Calculations on the Cd–Cd complex (Cd<sub>Ga</sub>–Cd<sub>Ga</sub>) in GaN (charge -1, spin 1/2, about Cs symmetry, nucleus: Ga with 4 N at 1.90 to 1.96 Å, 3.09 Å from the atom with the most spin) with DD-PBE0 on HSE06 geometries (remark: the isotropic part lacks core polarization) yield an isotropic ⁶⁹Ga hyperfine coupling a of -14.1 MHz and an axial ⁶⁹Ga hyperfine coupling b (A∥ = a + 2b) of -0.32 MHz.
With DD-PBE0 on HSE06 geometries, we obtain for the Li–Ti complex (Li<sub>Ga</sub>–Ti<sub>Ga</sub>) in β-Ga<sub>2</sub>O<sub>3</sub> (charge +2, spin 3/2, on the Ga site with 4 O at a mean 1.84 Å and the Ga site with 6 O at a mean 2.00 Å, about Cs symmetry, nucleus: Ga with 6 O at 1.93 to 2.06 Å, 4.4 Å from the atom with the most spin, mean of 2 alike) (remark: the ground state is unsure; the isotropic part lacks core polarization) an isotropic ⁶⁹Ga hyperfine coupling a of -18.6 MHz and an axial ⁶⁹Ga hyperfine coupling b (A∥ = a + 2b) of -0.20 MHz.